Computed values

[r2SCAN on HSE06 geometries] cubic GaP, tellurium atom occupying a phosphorus lattice site adjacent to the hydrogen interstitial, charge +1, spin 1/2, about Cs symmetry, nucleus: Ga with 3 P at 2.32 to 2.36 Å, 1 H at 2.61 Å and 1 Te at 2.66 Å, 3.69 Å from the atom with the most spin (remark: this charge is never the stable one): net spin on the atom (in its Voronoi cell) = 0.042 electrons
[r²SCAN] amorphous Ga-Zn oxide (Ga:Zn = 1:5), Zn atom (bonded to 4 O; 3.08 Å from the defect) at an O vacancy holding one H (charge +1; as H on metal; the missing O was bonded to 4 Zn; nearest metals Zn at 1.9 Å, Zn at 2.0 Å, Zn at 2.0 Å, Zn at 2.4 Å and Zn at 3.1 Å) (remark: not checked against measurements; a learned potential made the glass; without the cell's charged background, about 0.2 eV higher per unit of positive charge; with the core hole its sign may differ): initial-state Zn 1s binding-energy shift (relative to its element's mean in the defect-free film) = -0.63 eV, initial-state Zn 1s binding-energy shift (relative to the same atom without the defect) = 0.06 eV
[ωB97X-D3(BJ)] transition state for conversion of BF2CH3 and HF into BF3 and CH4 by homogeneous vapor-phase protonolysis, on the S = 0 spin surface: H-C distance (forming bond) = 1.40 Å, H-C Mayer bond order (forming bond) = 0.38
[harmonic transition-state theory on RPBE//rev-vdW-DF2] fragmentation of surface-bound Mo(NH3)I3 into surface-bound MoI3 and NH3 on the (001) face of beta-Mo2N terminated by molybdenum and nitrogen (remark: close to its periodic image, so may depend on the cell's size; no saddle, as the path falls straight to the products; further bonds break past the saddle): log10 of the forward rate constant in s⁻¹ (200 °C) = 12.3, log10 of the forward rate constant in s⁻¹ (300 °C) = 12.4, log10 of the forward rate constant in s⁻¹ (400 °C) = 12.5